Calculations on Cu3SrNa2Sb3 (P6_3/mcm) with r2SCAN+rVV10 yield a shear elastic modulus of 20 GPa and a Young's modulus E of 52 GPa.
With DFT (r2SCAN), we obtain for the (011) surface of Ba2PbBiO6 (C2/m) a surface energy per unit area of 0.6 J/m2.
Calculations on SnPbO3 (P6_3mc) with DFT (r2SCAN) yield an incompressibility of 50 GPa.
With DFT (r2SCAN), we obtain for Sn2Au2Li3 (P-4m2) a volume per atom of 19 Å^3/atom.
With DFT (r2SCAN), we obtain for Ni7LiO8 (Fm-3m) a volume per atom of 9 Å^3/atom.
With DFT (r2SCAN), we obtain for GaGe2Si4As (Pmm2) a ΔH_f of -0.1 eV/atom.
Calculations on the (130) surface of HfCoAl2 (Cmcm) (no spin) with DFT (r2SCAN) yield a surface energy per unit area of 2.1 J/m2.
With r2SCAN+rVV10, we obtain for CdIn (R-3m) an incompressibility of 50 GPa.
Calculations on ordered Ta0.5Nb0.5Ge0.5Si1.5 (P4mm) (spin-orbit: if heavy) with Ziman's formula (on r2SCAN's electron-phonon coupling, with PBEsol's spin-orbit correction) yield a temperature coefficient of the phonon-limited resistivity at room temperature (r2SCAN, with any spin-orbit correction) of 0.396 % per K.
Calculations on CrAcO3 (Pm-3m) with DFT (r2SCAN) yield a volume per atom of 12 Å^3/atom.
Calculations on Sc3AsSe2 (R-3m) with DFT (r2SCAN) yield a crystal density of 4.93 g/cm^3, a decomposition energy (negative if stable) of 7 meV atom⁻¹, an E_coh of 5.11 eV/atom and a Fermi-level density of states of 0.47 per eV per atom.
With DFT (r2SCAN), we obtain for B3 MgS a ΔH_f of -1.7 eV/atom. In the lab, MgS (Fm-3m) shows a formation enthalpy of -333 kJ/mol, or -1.7259 eV/atom.
Calculations on ramsdellite TiO2 (Pnma) with B3LYP yield a ΔH_f of -3.3 eV/atom. When TiO2 (rutile, P42/mnm) is measured, the formation enthalpy is -218 kcal/mol (298 K).
With TASK, we obtain for Cs2Ge2O3 (I2_13) a calculated difference between the minimum direct gap and the fundamental gap with the TASK functional of 0.00 eV.
With r2SCAN+rVV10, we obtain for Sn2Sr3O5S2 (I4/mmm) a splitting between the lowest and next conduction bands at the conduction band minimum of 2.09 eV, a minimum splitting between the top two valence bands near the VBM of 0.00 eV, a smallest principal effective mass of holes of 0.81 m0, an energy separation between the VBM and the opposite-spin valence band edge of 0.00 eV and a separation ΔE between the top valence band and the next lower band at the hole band edge of 0.00 eV.
Calculations on Hf3LiN4 (Pm-3m) with r2SCAN, from the optical spectrum yield a ħω_p (Drude) of 5.37 eV.
Calculations on Sc2S3(10-1) (C2/m) with DFT (r2SCAN) yield a surface energy per unit area of 0.5 J/m2.
Calculations on Zr3PbSr2O9 (Pnma) (temperature: 300) with DFT (r2SCAN) yield a proportion of heat-carrying phonon scattering due to four-phonon interactions in an r2SCAN BTE calculation at room temperature of 8.2 % and a MFP below which phonons contribute 50% of κ_lat at room temperature (r²SCAN, BTE) of 12.8 nm.
With r2SCAN+U, we obtain for CuK5O4 (P2_1/c) a ΔH_f of -1.2 eV/atom.
With DFT (r2SCAN), we obtain for Ti2Bi2O7(111) (Cc) (remark: perhaps lowered by a distortion) a surface energy per unit area of 0.8 J/m2.
With DFT (r2SCAN), we obtain for AlAg4 (I4/m) a magnetic moment of 0.0 μB/atom.
Calculations on SO2 (Imm2) with HSE06+D3 yield a magnetic moment of 0.0 μB/atom.
Calculations on BaKSb (P6_3/mmc) with r2SCAN+rVV10 yield a magnetic moment of 0.0 μB/atom.
Calculations on Pt4Cu2SiB2S10 (P222_1) (temperature: 300) with Boltzmann equation in the hybrid HSE06 yield an average lattice thermal conductivity at room temperature from the Boltzmann transport equation (HSE06) of 13.44 W/m-K, a lattice thermal conductivity along the least conductive direction at room temperature (BTE, HSE06) of 5.74 W/m-K, a max-to-min anisotropy ratio of the phonon thermal conductivity at room temperature from HSE06 BTE calculations of 3.05, a mean relative phonon linewidth at room temperature (BTE, HSE06) of 0.84 % and a fractional contribution of the wave-like channel to κ_ph at room temperature (BTE, HSE06 force constants) of 1.84 %.